Simulation summary

Crystal  Space group  Theory  net magnetic moment μ [μB/atom]
inverse perovskite Ba3PbO  -  DFT-r2SCAN  0.00
Mg5Te4S  I-4  r2SCAN+rVV10  0.00
Ag2HgSe2  P2_1/c  r2SCAN+rVV10  0.00
Rh5Pt2  I4/mmm  DFT-r2SCAN  0.00